First-principles data

formula & case & theory & remark & ¹⁷O quadrupole coupling C_Q (eQV_zz/h) [MHz] \\
\hline
amorphous InGaZnO$_{4}$ & O atom (bonded to 2 In and 1 Ga; 2.98 Å from the defect) at an O vacancy holding one H (charge +1; as H on metal; the missing O was bonded to 2 In and 1 Ga; nearest metals Ga at 1.8 Å, In at 2.2 Å, In at 3.0 Å, Ga at 3.7 Å and Ga at 3.7 Å) & LAK on r²SCAN geometries & such values missed their lab check; a learned potential made the glass & 4.78 \\